Calculated properties

cubic thallium lead iodide (TlPbI₃) [Pm3̄m] by PBE -> electron band mass 0.17 mₑ
trigonal Ga₃Al₃As₂PSb₃ [P31m], ordering with P31m symmetry, 67% of pairs unlike by PBE -> length of lattice vector a 7.239 Å, cell length c 6.906 Å, mass density 4.430 g/cc, average nearest-neighbor distance ⟨dNN⟩ 2.502 Å
Ba2ZrNbO6 [P4/mmm], +2% uniaxial strain along [100], other dimensions held by PBE -> average nearest-neighbor distance ⟨dNN⟩ 2.250 Å, smallest first-neighbour distance of oxygen 2.038 Å, d_max from O to its first coordination shell 2.142 Å
orthorhombic titanium orthosilicate (TiSiO₄) [Cmmm], (001) in-plane biaxial strain of +1%, no out-of-plane cell relaxation by LDA -> mh* (harmonic average over directions) 1.794 mₑ, strain-induced change in total energy 3.213 meV/atom, mean in-plane stress (negative in compression) 5.625 GPa